Calculated properties

Q: What does r2SCAN give for LaMgCo4 (F-43m)?
A: The ΔHf is 0.10 eV/atom.

Q: What does r²SCAN+rVV10 give for Sr4OBr6 (P6_3mc)?
A: The ΔHf is -2.60 eV/atom.

Q: What does r²SCAN+rVV10 give for MnCrS2Cl (Pnma)?
A: The ΔHf is -1.13 eV/atom.

Q: What does r²SCAN+U+rVV10 give for K2CoI4 (P21)?
A: The ΔHf is -1.10 eV/atom.